| formula | space group | case | theory | remark | result | expt. |
|---|---|---|---|---|---|---|
| OsNbSb | F4̄3m | - | MACE-MPA-0 (machine-learned potential) | - | formation energy -0.21 eV/atom | - |
| Zn₂Si | Fm3̄m | -1% (001) biaxial strain | HSE12s | - | volume 17.2 Å³/atom | - |
| vanadium aluminum carbide | R3̄m | - | HSE06 hybrid DFT | - | calculated band gap 0.00 eV | V2AlC (MAX phase, P63/mmc): band gap 0 eV (a metal, no gap) |
| ordered Mg₀.₂₅Cd₀.₇₅Se | P4̄3m | - | DFT-LDA | - | formation energy -0.71 eV/atom | - |
| RbC | Immm | - | r2SCAN meta-GGA | - | calculated band gap 3.42 eV | - |
| calcium peroxide | C2/c | - | r2SCAN meta-GGA | - | volume 12.6 Å³/atom | - |
| MgAgCaSi₂ | I4̄m2 | - | HSE06 hybrid DFT | - | bulk modulus 67 GPa | - |
| PtIrPr | Imma | - | SevenNet-l3i5 (machine-learned potential) | - | formation energy -0.82 eV/atom | - |
| FeSbS | P21/c | - | PET-OMat-S (machine-learned potential) | - | mean lattice thermal conductivity at 300 K 15.67 W/(m K); mean lattice thermal conductivity at 300 K with a single isotope of each element 15.88 W/(m K) | - |
| Mo₄GeC₂Sb | P6̄m2 | - | DFT (PBEsol) | - | volume 13.8 Å³/atom | - |
| PbSn2Te3 | P-3m1 | - | N12 | - | volume 32.4 Å³/atom | - |
| Ba₄PoTe₃ | Pm3̄m | - | WC | - | calculated smallest direct gap 1.510 eV | - |
| Mo2Cr3Fe | R-3m | -1.5% uniaxial strain along [11-20] | HSE06 hybrid DFT | - | volume 12.3 Å³/atom | - |
| In5Al2P4As3 | R3m | +2.4% biaxial strain in the (0001) plane, other dimensions held | PET-OMAD-S+D3(BJ) (machine-learned potential) | - | energy relative to the unstrained cell 13.25 meV/atom; mean in-plane stress, positive in tension 3.490 GPa | - |
| W₅Al₂ | R3̄m | - | r2SCAN meta-GGA | - | density 14.82 g/cm³; mean distance to the nearest neighbour 2.643 Å; lattice constant a 4.461 Å; lattice constant c 18.98 Å; mean distance from the Al site to its 8 nearest neighbours 2.750 Å | - |
| CoSrSi | P4/nmm | - | rev-vdW-DF2 | - | calculated band gap 0.00 eV | - |
| VRu₃Ta₂N₆ | P6̄m2 | - | DFT (PBEsol) | - | volume 10.0 Å³/atom | - |
| InTl₃K₂Br₆ | C2 | +0.5% (001) biaxial strain | DFT (PBEsol) | - | lowest optical phonon at the zone centre (negative if imaginary) 24.21 cm⁻¹; mean electronic relative permittivity 4.421; long-wavelength refractive index (mean over directions) 2.103 | - |
| SnAl₂Pd₉ | P3̄m1 | - | DFT-LDA | doubtful: it includes the strain energy of another functional's geometry | energy of mixing from Pd3Sn and Pd3Al in the Pm-3m structure 11.28 meV/atom | - |
| RhPSe | P2₁3 | - | vdW-DF2 | - | lowest optical phonon at the zone centre (negative if imaginary) 129.4 cm⁻¹ | - |
| RuLa₂Te | R3̄m | - | DFT (PBEsol) | without LO-TO splitting | highest zone-center phonon 145 cm-1 | - |
| SrGe₂P₂ | C2/m | - | r2SCAN+rVV10 | - | volume 21.8 Å³/atom | - |
| HgAg₂GeSe₂Te₂ | Fmm2 | - | DFT-LDA | - | volume 27.9 Å³/atom | - |
| InYO₂S | P4mm | - | DFT (PBEsol) | - | elastic constant C33 165.2 GPa; elastic constant C44 21.33 GPa; Poisson's ratio (Hill average) 0.325; longitudinal speed of sound in a polycrystal 5.361 km/s; transverse speed of sound in a polycrystal 2.728 km/s; elastic Debye temperature 351.1 K | - |